dissociation of adsorbed MoOBr into adsorbed MoBr and O on Mo(321) | rev-vdW-DF2 (remark: the barrier may be far too high, as the path may not begin at the reactant's lowest pose) | r(Mo···O) of the scissile bond in the transition structure 2.58 Å | ν‡ (magnitude of the imaginary frequency, fixed slab) 96 cm⁻¹ | net Bader charge of the adsorbate at the transition state -1.32 e | ZPVE correction to the forward barrier height -0.02 eV